First-principles data

triclinic C₇H₉N₃O₂ in P1̄ by r2SCAN+rVV10 -> mean Bader basin volume (C) 9.6 Å³, mean Bader basin volume (H) 4.6 Å³, mean Bader basin volume (O) 18.6 Å³, mean Bader basin volume (N) 13.7 Å³
Mg8CuZn4 in I4/m by r2SCAN -> bulk modulus 49 GPa